Calculated properties

DFT-r2SCAN predicts that the (001) surface of BaAg [Pnma] (ending in Ba over Ag) has a displacement of surface barium atoms away from the middle of the slab of 0.14 Å. DFT-r2SCAN predicts that Sc migration by the vacancy mechanism in ZrO2 [P21/c] (monoclinic, on Zr's site, paired with a vacancy of Zr, charge -5) (remark: The guest and the vacancy have formal charges of one sign, so they may repel, and be kept together only by the definition) has an E_mig along [0 0 1] of 2.34 eV, a highest saddle-point energy for solute jumps of 2.34 eV, an upper bound on the migration barrier in the (1 0 0) plane of 2.68 eV and a migration barrier ΔE_m in all three dimensions (upper limit) of 3.49 eV. DFT-HSE06 predicts that the trigonal BaCa2P2 (10-10) surface [P-3m1, #164] (terminated by half a plane of Ba over CaP, from the bulk band edges) has a valence band maximum below the vacuum level of 3.27 eV. DFT-r2SCAN predicts that a neutral S vacancy in Mg4HgS5 [R3m] (site 3a at 0 0 0.95, S-rich) has an unrelaxed formation energy E_f of 2.95 eV and a change in total magnetization of 0.0 μ_B.